Computed values

Compound  Symmetry  Case  Functional  Remark  Result
monoclinic Sc2Nb2BC  Cm, No. 8  -  LDA  -  density of electronic states g(E) within roughly 0.4 eV on either side of the Fermi level 0.664 states/eV per atom
trigonal NbWS3Se  P3m1, No. 156  neutral oxygen at an interstitial site, 24-atom supercell  GFN1-xTB (tight binding)  -  density of electronic states g(E) within roughly 0.4 eV on either side of the Fermi level 0.338 states/eV per atom
tetragonal SrPd2Ge2  I4/mmm, No. 139  substitutional arsenic impurity at the germanium site, 1 out of 10  GGA-PBEsol  -  density of electronic states g(E) within roughly 0.4 eV on either side of the Fermi level 0.534 states/eV per atom
tetragonal Ba2TaSnO6  P4/mmm, No. 123  substitutional antimony impurity at the tin site, 1 out of 4  LDA  -  density of electronic states g(E) within roughly 0.4 eV on either side of the Fermi level 0.079 states/eV per atom
FeB-type hafnium monosilicide  -  substitutional niobium impurity at the hafnium site, dopant: Nb, 25%  GGA-PBE  -  density of electronic states g(E) within roughly 0.4 eV on either side of the Fermi level 0.372 states/eV per atom
LaCuSb2  P4/nmm  neutral La vacancy, 32-atom cell  AM05  -  density of electronic states g(E) within roughly 0.4 eV on either side of the Fermi level 0.364 states/eV per atom
tetragonal Si2CGe  P-4m2, No. 115  neutral antisite silicon on the germanium sublattice, 32-atom supercell, -1% in-plane biaxial strain, (001)-oriented in the ordered crystal's frame  GGA-PBE  -  density of electronic states g(E) within roughly 0.4 eV on either side of the Fermi level 0.187 states/eV per atom
1T-TiSe2  P-3m1  neutral Ti vacancy, 27-atom cell  PBE+D3(BJ)  -  density of electronic states g(E) within roughly 0.4 eV on either side of the Fermi level 0.396 states/eV per atom
hexagonal TaWS4  P-6m2, No. 187  -  optB88-vdW  -  density of electronic states g(E) within roughly 0.4 eV on either side of the Fermi level 0.339 states/eV per atom
tetragonal VTaC2  I41/amd, No. 141  substitutional tungsten impurity at the tantalum site, 1 out of 8  GGA-PBEsol  -  density of electronic states g(E) within roughly 0.4 eV on either side of the Fermi level 0.507 states/eV per atom
D022 vanadium trialuminide  -  -  AM05  -  density of electronic states g(E) within roughly 0.4 eV on either side of the Fermi level 0.305 states/eV per atom
tetragonal ordered Sr0.375Ca0.625  I4/mmm, No. 139  -  r²SCAN+D3(BJ)  -  density of electronic states g(E) within roughly 0.4 eV on either side of the Fermi level 1.109 states/eV per atom; shear modulus (VRH average) 7.87 GPa; Hill Young's modulus EH 20.25 GPa; alloy formation energy referenced to the Fm-3m phases of strontium and calcium 20.19 meV atom⁻¹; Poisson's ratio (Hill) 0.286; polycrystalline longitudinal sound velocity 3.579 km s⁻¹
orthorhombic ordered PdGe0.5Si0.5  Pmn21, No. 31  -  WC  -  density of electronic states g(E) within roughly 0.4 eV on either side of the Fermi level 0.291 states/eV per atom
alpha-titanium trichloride  -  -  LDA  -  density of electronic states g(E) within roughly 0.4 eV on either side of the Fermi level 0.677 states/eV per atom; spin polarisation near the Fermi level 72.54 %; maximum local spin moment 0.818 μB
rhombohedral ordered Hf0.5Ti0.5H2  R-3m, No. 166  substitutional vanadium impurity at the titanium site, 1 out of 4  r²SCAN+rVV10  -  density of electronic states g(E) within roughly 0.4 eV on either side of the Fermi level 0.411 states/eV per atom
rhombohedral Au2In3Sn  R3m, No. 160  neutral antisite gold on the tin sublattice, 24-atom supercell  GGA-PBEsol  doubtful  density of electronic states g(E) within roughly 0.4 eV on either side of the Fermi level 0.341 states/eV per atom
L12 AuCu3  -  neutral gold-site vacancy, 32-atom supercell  r²SCAN  -  density of electronic states g(E) within roughly 0.4 eV on either side of the Fermi level 0.286 states/eV per atom
monoclinic HfTi2TaSi8  Pm, No. 6  substitutional magnesium impurity at the titanium site (site 2 of 2), 1 out of 4  optB88-vdW  -  density of electronic states g(E) within roughly 0.4 eV on either side of the Fermi level 0.314 states/eV per atom
trigonal ordered HfSSe0.5Te0.5  P3m1, No. 156  -  optB86b-vdW  -  density of electronic states g(E) within roughly 0.4 eV on either side of the Fermi level 0.196 states/eV per atom
monoclinic Ta5NbC6  P2/m, No. 10  substitutional phosphorus impurity at the carbon site (site 3 of 4), dopant: P, 16.7%  RPBE  -  density of electronic states g(E) within roughly 0.4 eV on either side of the Fermi level 0.411 states/eV per atom
hcp Ir  P63/mmc  -  GGA-PBEsol  -  density of electronic states g(E) within roughly 0.4 eV on either side of the Fermi level 1.145 states/eV per atom
rhombohedral FePdSi4  R-3m, No. 166  neutral palladium-site vacancy, 24-atom supercell  LDA  -  density of electronic states g(E) within roughly 0.4 eV on either side of the Fermi level 0.428 states/eV per atom
hexagonal nickel nitride (Ni3N)  P6322, No. 182  -  LDA  -  density of electronic states g(E) within roughly 0.4 eV on either side of the Fermi level 0.718 states/eV per atom
monoclinic Li9Al4  C2/m, No. 12  -  GGA-PBE  -  density of electronic states g(E) within roughly 0.4 eV on either side of the Fermi level 0.261 states/eV per atom